Simulation summary

ωB97X-D3(BJ) predicts that the gas-phase oxidative addition Ir(MeCp) + HCl → IrH(MeCp)Cl has a reaction entropy at 298 K and 1 bar of -159.0 J/(mol K) and a zero-point contribution to the reaction enthalpy of 12.2 kJ/mol.

HSE06 predicts that Al on Si's site next to F on O's site in alpha-quartz SiO2 (P3221) (charge -1, spin 1/2, about C1 symmetry, nucleus: O with 2 Si at 1.60 to 1.65 Å, 1.65 Å from the atom with the most spin) (remark: this charge is never the stable one) has an isotropic ¹⁷O hyperfine coupling a of -59.7 MHz, an axial ¹⁷O hyperfine coupling b (A∥ = a + 2b) of -3.45 MHz, a quadrupole coupling eQVzz/h of ¹⁷O of -5.75 MHz, a field-gradient asymmetry η of 0.22, a net spin on the atom (in its Voronoi cell) of 0.027 electrons and a net s spin on the atom (in its PAW sphere) of 0.006 electrons.

r2SCAN+rVV10 predicts that wurtzite AlN alloyed with Er at 33.3% of the cation sites (stress-free, one quasi-random Al32Er16N48 cell) has a density of 5.881 g/cm³, an effective polar phonon frequency (perpendicular to c) of 558 cm-1 and an effective polar phonon frequency (along c) of 462 cm-1.

r²SCAN gives F_i at the interstitial-type Frank partial in Si (Fd-3m) (Burgers vector 1/3⟨111⟩, line along ⟨110⟩, fault plane (111), core structure: 5/7 ring, with every atom fourfold, one defect per 15.4 Å of line) (remark: this method missed its lab check) a binding energy to the dislocation (positive if they attract, Fermi level 0.16 eV above the valence band) of 1.19 eV and a binding energy to the dislocation (positive if they attract, Fermi level 0.42 eV above the valence band) of 1.19 eV.

r2SCAN+rVV10 gives a single Mo adatom on Cu(111) with Ti in a quarter of its top layer (remark: the added element's arrangement is assumed) a distance to the nearest Ti atom (at its lowest site) of 2.03 Å, a height above the clean surface's outermost atom (at its lowest site) of 1.63 Å, a Bader charge (at its lowest site) of -0.02 e and a magnitude of its Hirshfeld spin moment (at its lowest site) of 0.00 μB.

r2SCAN with semicore states gives an O atom (bonded to 1 In, 1 Ga and 1 Zn at 1.80 to 2.09 Å) in reduced-density amorphous InGaZnO4 (ρ = 5.24 g cm⁻³) (defect-free, quenched sample 6) (remark: such values missed their lab check; a learned potential made the glass; the sign means little, as η is near 1) a quadrupole coupling C_Q of ¹⁷O of 4.62 MHz.

PBEsol ΔSCF on r2SCAN+rVV10 geometries predicts that a C atom (in C5H7CuO2; bonded to 3 H and C; C-C 1.51 Å) of the adsorbed product of the step Cu(acac)2 → Cu(acac)* + acac* on adsorbate-free Ru(0001) (coverage 0.99 per nm²) (remark: its lab check passed, but had no case like this; the product may have lower forms) has a core-level C 1s binding energy (from the Fermi level, calibrated to one measured line) of 284.78 eV.

r2SCAN+rVV10 gives SiH2(NMe2)2 adsorbed on hydroxylated α-Al2O3(0001), with 15.3 bridging OH per nm² (coverage 0.73 per nm², intact) a shortest hydrogen bond (O-H···N, from the surface's H to the acceptor) of 1.95 Å, a largest change in Si-N bond length on adsorption of 0.027 Å, a largest change in C-N bond length on adsorption of 0.017 Å and a largest change in Si-H bond length on adsorption of -0.012 Å.

HSE06 on r2SCAN+rVV10 geometries gives Zr-alloyed SrTiO3 perovskite with 3 Zr on the Ti sublattice per 8 formula units (one quasi-random cell, stress-free) (remark: not checked against measurements) an energy relative to 0.625 perovskite SrTiO3 + 0.375 perovskite SrZrO3 of 77.1 meV per formula unit.

HSE06 gives diffusion of As-site P via As vacancies in GaAs (gallium arsenide) (path: the lowest for long-range travel, charge +1) (remark: a rival form or path lies close; the same calculation in r2SCAN missed its lab check) a lowest principal value of the saddle's elastic dipole less the ground state's orientation average (positive if it expands the crystal) of -5.3 eV, a middle principal value of the saddle's elastic dipole less the ground state's orientation average (positive if it expands the crystal) of 2.6 eV and a highest principal value of the saddle's elastic dipole less the ground state's orientation average (positive if it expands the crystal) of 15.5 eV.

rev-vdW-DF2 gives (110)-oriented NiAl with Al(N(CH3)2)2Cl adsorbed on its Al/Ni-terminated surface a shortest bond from adsorbate Al to surface Ni of 2.36 Å, a shortest bond from adsorbate Al to surface Al of 2.90 Å, a shortest bond from adsorbate N to surface Al of 2.06 Å, a Al-N bond length within the adsorbate of 1.98 Å, a longest C-N bond length within the adsorbate of 1.49 Å and a Al-Cl bond length within the adsorbate of 2.17 Å.

PBEsol on HSE06 geometries gives the model's 2 O atoms bonded to two In and one Zn in the amorphous InGaZnO4 in a stack of amorphous Al2O3 film on amorphous InGaZnO4 (remark: atoms' shifts narrowly missed their lab check; one small model of the interface) a mean initial-state O 1s binding-energy shift (relative to the mean line inside the amorphous InGaZnO4) of -0.27 eV, a lowest initial-state O 1s binding-energy shift (relative to the mean line inside the amorphous InGaZnO4) of -0.29 eV and a highest initial-state O 1s binding-energy shift (relative to the mean line inside the amorphous InGaZnO4) of -0.25 eV.

ωB97X-D3(BJ) predicts that the transition state of the gas-phase ligand exchange Cu(dmap)2 + AlH3 → CuH(dmap) + AlH2(dmap) (doublet path; dmap: 1-dimethylamino-2-propoxide) has a Al-O distance (forming bond) of 1.79 Å and a Al-O Mayer bond order (forming bond) of 0.79.

RPBE predicts that a C interstitial in TiSi (titanium silicide) (Pnma) (remark: not checked against measurements) has a formation energy relative to that of C's most stable site (extreme Ti-rich limit, where a native defect costs no energy) of 1.60 eV, a formation energy relative to that of C's most stable site (extreme Si-rich limit, where a native defect costs no energy) of 0.00 eV and a formation energy relative to that of C's most stable site (chemical potentials midway between their two extremes) of 0.00 eV.

PBEsol predicts that a single Cu adatom on Mo(110) covered by one pseudomorphic Pd layer (remark: the same calculation in r2SCAN+rVV10 missed its lab check on metal adatoms; the added element's arrangement is assumed) has an adsorption energy from the free atom (negative if bound) of -3.152 eV.

HSE06 on r2SCAN+rVV10 geometries gives tetragonal (P42/nmc) HfO2 with Ba on 6.25% of the cation sites and compensating vacancies on 3.12% of the O sites (stress-free, one quasi-random Hf30Ba2O62 cell) (remark: not checked against measurements; the tetragonal cell is distorted, and is tetragonal only on average) a computed band gap (counting any defect levels) of 5.89 eV.

RPBE//rev-vdW-DF2 predicts that AlCp adsorbed on Al/Co-terminated CoAl(110) (remark: the same calculation in rev-vdW-DF2 missed its lab check on binding energies) has a harmonic free energy of adsorption at 10 Pa (200 °C) of -1.07 eV, a harmonic free energy of adsorption at 10 Pa (300 °C) of -0.83 eV and a harmonic free energy of adsorption at 10 Pa (400 °C) of -0.59 eV.

LAK on r2SCAN geometries gives an O atom (bonded to 1 In, 2 Ga and 1 Zn at 1.87 to 2.39 Å) in amorphous In-Ga-Zn oxide (In:Ga:Zn = 2:2:1) (defect-free, quenched sample 6) (remark: such values missed their lab check; a learned potential made the glass) a quadrupole coupling C_Q of ¹⁷O of 3.59 MHz.

HSE06 (partly with r2SCAN force constants) + T-matrix and Boltzmann transport gives a Rh-for-Ga substitution in GaN (gallium nitride) (charge +2, no free-carrier scattering, 1e20 defects/cm³) (remark: the same calculation in r2SCAN missed its lab check on dopants that give free carriers; the defect's scattering is probably a little low; from a small supercell, whose images affect the defect strongly) a mean phonon-defect scattering rate from the force-constant change alone (1 THz) of 0.018 ns⁻¹, a mean phonon-defect scattering rate from the force-constant change alone (1.5 THz) of 0.10 ns⁻¹, a mean phonon-defect scattering rate from the force-constant change alone (2 THz) of 0.38 ns⁻¹, a mean phonon-defect scattering rate from the force-constant change alone (3 THz) of 3.0 ns⁻¹, a mean phonon-defect scattering rate from the force-constant change alone (4 THz) of 45 ns⁻¹ and a mean phonon-defect scattering rate from the force-constant change alone (6 THz) of 48 ns⁻¹.

rev-vdW-DF2 predicts that an ordered monolayer of the amine C10H6F17N (R-NH2 → RNH2*, R = 1H,1H,2H,2H-perfluorodecyl) on (001) face of bare monoclinic HfO2 (2.53 molecules per nm², 2 per cell) (remark: not checked against measurements; includes a rearrangement of the surface) has a reaction energy per molecule (from the uncoated surface and the gas, negative if favourable) of -2.40 eV and a reaction energy per area (from the uncoated surface and the gas, negative if favourable) of -6.1 eV/nm².

transition-state theory on rev-vdW-DF2//r2SCAN+rVV10 gives Mo(CO)6 adsorbed on a full inhibitor layer of 1,3-dimethylimidazol-2-ylidene (bound by IMe → C5H7N2* + ½ H2; 3.4 per nm²) on bare W(110) (1.48 nm² cell) (remark: not checked against measurements; with estimated vibrations) a log10 of the rate constant of molecular desorption in s⁻¹ (150 °C) of 12.4.

scalar-relativistic r2SCAN predicts that an isolated pair of neutral Ne and Ca atoms (lowest electronic state found) has a highest occupied orbital energy (0.9 Å apart) of -3.55 eV, a highest occupied orbital energy (1 Å apart) of -3.51 eV, a highest occupied orbital energy (1.1 Å apart) of -3.47 eV, a highest occupied orbital energy (1.2 Å apart) of -3.43 eV, a highest occupied orbital energy (1.3 Å apart) of -3.42 eV and a highest occupied orbital energy (1.4 Å apart) of -3.42 eV.

r2SCAN+rVV10//rev-vdW-DF2 gives CCHCHC adsorbed on Si-terminated C49-TiSi2(021) (axes a < c < b) (remark: the same calculation in rev-vdW-DF2 missed its lab check) a formation energy (against CH4(g) and H2(g)) of 5.29 eV.

r2SCAN+rVV10 predicts that a C atom (bonded to 3 H and N; one of 8 alike) of intact adsorbed Hf(NMe2)4 on bare β-Si3N4(0001) (coverage 0.67 per nm²) (remark: the surface is metastable, as it has a lower form; partly dissociated, with a bond stretched by over 18%) has a shortest bond length C-H of 1.08 Å, a longest bond length C-H of 1.10 Å, a bond length C-N of 1.45 Å and a height above the adsorbate-free surface's top heavy atom of 4.2 Å.